Simulation summary

[DFT (r2SCAN)] fcc Ir(111) / Ti-terminated C49 TiSi2(010) junction, layers listed bottom to top, 12:6 commensurate supercell, up to 2.1% strain, close-packed directions misaligned by 14° between successive crystals (remark: an idealized interface): Bader charge per area on the lower Ir (positive = electron loss) = -6.4 e/nm², upper-TiSi2 net Bader charge per unit area = 6.4 e/nm²
[DFT (r2SCAN)] the fcc Ir(111) / 3 atomic planes of Ta-terminated rock-salt TaN(111) / fcc Ir(111) junction, listed from the bottom up, matched at 4:3:4 surface cells, strained by up to 0.7%, each crystal's close-packed rows turned from the last one's by 30° then 30°, the two leads aligned (remark: an idealized interface): Bader charge per area on the lower Ir (positive = electron loss) = -7.6 e/nm², net Bader charge of the TaN normalised by interface area = 15.2 e/nm², Q_Bader/A of the upper Ir = -7.6 e/nm²
[DFT (r2SCAN)] 4 atomic planes of cubic (rock-salt) TaC(001) sandwiched between two fcc Ir(111) electrodes, bottom-to-top order, 15:10:15 commensurate interface supercell (surface cells per layer), max. strain 2.4%, layer-to-layer twist of close-packed rows 4°, then 4°, top and bottom electrodes aligned (remark: an idealized interface): Bader charge per area on the lower Ir (positive = electron loss) = -3.2 e/nm², net Bader charge of the TaC normalised by interface area = 5.5 e/nm², Q_Bader/A of the upper Ir = -2.2 e/nm²